ZrPt2Ag (I4/mmm) / GGA-PBEsol / mean ρ_0 × λ over crystal directions 14.90 10⁻¹⁶ Ω m² / basal-plane ρλ 18.29 10⁻¹⁶ Ω m² / ρλ product along [001] 10.88 10⁻¹⁶ Ω m² / Poisson's ratio from the Hill-averaged bulk and shear moduli 0.319 / speed of sound (longitudinal, polycrystalline) 4.631 km/s / S-wave velocity of the polycrystalline material 2.389 km/s
TiRhCu₂ (I4/mmm, No. 139) / GGA-PBEsol / mean ρ_0 × λ over crystal directions 14.15 10⁻¹⁶ Ω m² / basal-plane ρλ 11.50 10⁻¹⁶ Ω m² / ρλ product along [001] 26.27 10⁻¹⁶ Ω m² / Poisson's ratio from the Hill-averaged bulk and shear moduli 0.342 / speed of sound (longitudinal, polycrystalline) 5.618 km/s / S-wave velocity of the polycrystalline material 2.752 km/s
BaCa₂Mg (P4/mmm, No. 123) / GGA-PBEsol / mean ρ_0 × λ over crystal directions 18.05 10⁻¹⁶ Ω m² / basal-plane ρλ 18.20 10⁻¹⁶ Ω m² / ρλ product along [001] 17.76 10⁻¹⁶ Ω m² / Poisson's ratio from the Hill-averaged bulk and shear moduli 0.259 / speed of sound (longitudinal, polycrystalline) 3.355 km/s / S-wave velocity of the polycrystalline material 1.914 km/s
SrCu2Ge (R-3m) / GGA-PBEsol / mean ρ_0 × λ over crystal directions 16.04 10⁻¹⁶ Ω m² / basal-plane ρλ 13.26 10⁻¹⁶ Ω m² / ρλ product along [001] 27.65 10⁻¹⁶ Ω m² / Poisson's ratio from the Hill-averaged bulk and shear moduli 0.281 / speed of sound (longitudinal, polycrystalline) 4.208 km/s / S-wave velocity of the polycrystalline material 2.323 km/s
ZrTaC (R3m, No. 160) / GGA-PBEsol / mean ρ_0 × λ over crystal directions 10.55 10⁻¹⁶ Ω m² / basal-plane ρλ 12.38 10⁻¹⁶ Ω m² / ρλ product along [001] 8.153 10⁻¹⁶ Ω m² / Poisson's ratio from the Hill-averaged bulk and shear moduli 0.374 / speed of sound (longitudinal, polycrystalline) 4.909 km/s / S-wave velocity of the polycrystalline material 2.203 km/s
MoWAl (I4mm, No. 107) / GGA-PBEsol / mean ρ_0 × λ over crystal directions 9.465 10⁻¹⁶ Ω m² / basal-plane ρλ 11.57 10⁻¹⁶ Ω m² / ρλ product along [001] 6.939 10⁻¹⁶ Ω m² / Poisson's ratio from the Hill-averaged bulk and shear moduli 0.302 / speed of sound (longitudinal, polycrystalline) 5.578 km/s / S-wave velocity of the polycrystalline material 2.970 km/s
SrCu₃ (R-3m, No. 166) / GGA-PBEsol / mean ρ_0 × λ over crystal directions 13.72 10⁻¹⁶ Ω m² / basal-plane ρλ 10.71 10⁻¹⁶ Ω m² / ρλ product along [001] 31.28 10⁻¹⁶ Ω m² / Poisson's ratio from the Hill-averaged bulk and shear moduli 0.307 / speed of sound (longitudinal, polycrystalline) 4.058 km/s / S-wave velocity of the polycrystalline material 2.142 km/s
HfW3 (P4/mmm) / GGA-PBEsol / mean ρ_0 × λ over crystal directions 6.442 10⁻¹⁶ Ω m² / basal-plane ρλ 6.185 10⁻¹⁶ Ω m² / ρλ product along [001] 7.026 10⁻¹⁶ Ω m² / Poisson's ratio from the Hill-averaged bulk and shear moduli 0.357 / speed of sound (longitudinal, polycrystalline) 4.423 km/s / S-wave velocity of the polycrystalline material 2.087 km/s
RuPtNi2Ge2 (P4mm) / r²SCAN / mean ρ_0 × λ over crystal directions 14.72 10⁻¹⁶ Ω m² / basal-plane ρλ 14.02 10⁻¹⁶ Ω m² / ρλ product along [001] 16.33 10⁻¹⁶ Ω m²
Pt₂CuIn (I4/mmm, No. 139) / GGA-PBEsol / mean ρ_0 × λ over crystal directions 10.41 10⁻¹⁶ Ω m² / basal-plane ρλ 12.52 10⁻¹⁶ Ω m² / ρλ product along [001] 7.790 10⁻¹⁶ Ω m² / Poisson's ratio from the Hill-averaged bulk and shear moduli 0.357 / speed of sound (longitudinal, polycrystalline) 4.255 km/s / S-wave velocity of the polycrystalline material 2.003 km/s
MoNi (P4/mmm, No. 123), constrained to the MoIr lattice / GGA-PBEsol / mean ρ_0 × λ over crystal directions 6.306 10⁻¹⁶ Ω m² / basal-plane ρλ 5.484 10⁻¹⁶ Ω m² / ρλ product along [001] 9.004 10⁻¹⁶ Ω m²
WZn₂Ga (P4/mmm, No. 123) / GGA-PBEsol / mean ρ_0 × λ over crystal directions 10.89 10⁻¹⁶ Ω m² / basal-plane ρλ 9.865 10⁻¹⁶ Ω m² / ρλ product along [001] 13.74 10⁻¹⁶ Ω m² / Poisson's ratio from the Hill-averaged bulk and shear moduli 0.347
Mo₂InC (R3m, No. 160) / GGA-PBEsol / mean ρ_0 × λ over crystal directions 10.81 10⁻¹⁶ Ω m² / basal-plane ρλ 8.800 10⁻¹⁶ Ω m² / ρλ product along [001] 19.91 10⁻¹⁶ Ω m² / Poisson's ratio from the Hill-averaged bulk and shear moduli 0.274 / speed of sound (longitudinal, polycrystalline) 5.901 km/s / S-wave velocity of the polycrystalline material 3.291 km/s
Rh₂PtGa (P4/mmm, No. 123) / GGA-PBEsol / mean ρ_0 × λ over crystal directions 7.982 10⁻¹⁶ Ω m² / basal-plane ρλ 8.563 10⁻¹⁶ Ω m² / ρλ product along [001] 7.027 10⁻¹⁶ Ω m² / Poisson's ratio from the Hill-averaged bulk and shear moduli 0.342 / speed of sound (longitudinal, polycrystalline) 5.098 km/s / S-wave velocity of the polycrystalline material 2.498 km/s
VMoAs₂ (P-3m1, No. 164) / GGA-PBEsol / mean ρ_0 × λ over crystal directions 13.95 10⁻¹⁶ Ω m² / basal-plane ρλ 15.68 10⁻¹⁶ Ω m² / ρλ product along [001] 11.43 10⁻¹⁶ Ω m² / Poisson's ratio from the Hill-averaged bulk and shear moduli 0.232 / speed of sound (longitudinal, polycrystalline) 6.457 km/s / S-wave velocity of the polycrystalline material 3.813 km/s
CaYS₂ (P4/mmm, No. 123) / GGA-PBEsol / mean ρ_0 × λ over crystal directions 16.91 10⁻¹⁶ Ω m² / basal-plane ρλ 16.36 10⁻¹⁶ Ω m² / ρλ product along [001] 18.12 10⁻¹⁶ Ω m² / Poisson's ratio from the Hill-averaged bulk and shear moduli 0.233 / speed of sound (longitudinal, polycrystalline) 6.370 km/s / S-wave velocity of the polycrystalline material 3.760 km/s